Formula, Symmetry, Case, Method, Remark, Result
Ru2Al3, I4/mmm, "unsupported nanowire of diameter 0.47 nm with its axis along [100], made, 4 atoms per unit cell, composition Al2Ru2", RPBE on rescaled r²SCAN geometries, functionals differ widely on its moments, N(EF) 1.26 states/(eV atom)
W2C, P-31m, "Fe migration by the vacancy mechanism, on W's site, paired with a vacancy of W, rich limits set by the pure elements or spontaneous vacancies, ignoring other compounds", optB86b-vdW on r²SCAN geometries, the same calculation in r2SCAN missed its lab check; diffusion in real samples may be far faster, "activation energy of diffusion with equilibrium vacancies, W-rich 4.06 eV; activation energy of diffusion with equilibrium vacancies, C-rich 3.98 eV"
bare Mo(110) surface, -, "C atom (bonded to 3 H and N; one of 4 alike) of intact adsorbed Hf(NEtMe)4, at a coverage of 0.65/nm²", RPBE ΔSCF on r²SCAN+rVV10 geometries, "its lab check passed, but had no case like this", "C 1s core-level binding energy (CLBE, Fermi-level reference, aligned to one measured peak) 285.53 eV"
H at the Ru(0001)/O-terminated α-quartz SiO2(0001) coincidence interface, -, "most stable solute position, Γ = 1/0.82 atoms/nm², 13:4 interface supercell, twisted by 13.9°, SiO2 lattice strained -0.9% and -0.9%", r2SCAN, "an idealized interface, with no sites tried inside the SiO2", shortest H–O interatomic distance involving the solute 1.04 Å; q_Bader of the H solute 0.66 e; H solute Voronoi volume 10.7 Å3